Formula, Space group, Functional, Magnetic moment [Bohr magnetons per atom]
Ru3Zn2, P-3m1, r2SCAN meta-GGA, 0.00
NaMg5Nb5O17(SO4), #1, r2SCANh, 0.00